r²SCAN gives Zn3Al12Ge (space group P4/mmm) a field gradient Vzz (Ge) of -0.28 ×10²¹ V/m², a field gradient's asymmetry (Ge) of 0.00, a quadrupole coupling size (Ge) of 1.34 MHz and a highest NQR line (Ge) of 0.223 MHz.
r²SCAN gives YNiGe3 (space group I4mm) a field gradient Vzz (Y) of -0.79 ×10²¹ V/m², a field gradient's asymmetry (Y) of 0.00, a field gradient Vzz (Ni) of -1.59 ×10²¹ V/m², a field gradient's asymmetry (Ni) of 0.00, a quadrupole coupling size (Ni) of 6.22 MHz and a highest NQR line (Ni) of 3.11 MHz.